DFT results

InGaZnO4 in the amorphous phase, O atom (bonded to 1 In, 1 Ga and 2 Zn; 3.36 Å from the defect) at an O vacancy (charge 0; the missing O was bonded to 2 Ga and 1 Zn; nearest metals Ga at 2.3 Å, Zn at 2.7 Å, Ga at 3.1 Å, Ga at 3.2 Å and Zn at 3.5 Å) by LAK on r2SCAN geometries (remark: such values missed their lab check; a learned potential made the glass; includes a lasting rearrangement of the glass) => C_Q(¹⁷O) -1.79 MHz